Simulation summary

diamond (Fd-3m) with 0.781% of the C atoms replaced by N (1.4×10²¹ cm⁻³) (periodic array of neutral dopants, at the undoped r2SCAN lattice, site symmetry 3m, no spin-orbit coupling) was studied in TASK on r2SCAN geometries (remark: not checked against measurements), where its proportion of the CBM wavefunction residing on N equals 3.9 % and its exchange splitting of the conduction band minimum (minority minus majority spin) equals -0.178 eV.
Within HSE06 on r2SCAN geometries, N-doped SiGe (F-43m, 8.7×10²⁰ cm⁻³, 3.7% of Ge sites substituted) (ordered alloy, periodic array of neutral dopants, at the undoped r2SCAN lattice, site symmetry 3m, no spin-orbit coupling) (remark: not checked against measurements; another form is close in energy, and other methods may prefer it) is found to have a proportion of the CBM wavefunction residing on N of 2.6 % and an exchange splitting of the conduction band minimum (minority minus majority spin) of 0.124 eV.
Within LAK on r2SCAN geometries, P-4m2 Si3Ge with 7.5×10²⁰ N atoms/cm³ occupying 2.08% of the Si positions (ordered alloy, periodic array of neutral dopants, site beside 4 Si, at the undoped r2SCAN lattice, site symmetry m, no spin-orbit coupling) (remark: not checked against measurements) is found to have a proportion of the CBM wavefunction residing on N of 0.0 % and an exchange splitting of the conduction band minimum (minority minus majority spin) of 0.009 eV.
3C-SiC (F-43m) with N on 0.926% of the Si sites (4.5×10²⁰ cm⁻³) (periodic array of neutral dopants, at the undoped r2SCAN lattice, site symmetry 3m, no spin-orbit coupling) was studied in TASK on r2SCAN geometries (remark: not checked against measurements), where its proportion of the CBM wavefunction residing on N equals 1.5 % and its exchange splitting of the conduction band minimum (minority minus majority spin) equals -0.031 eV.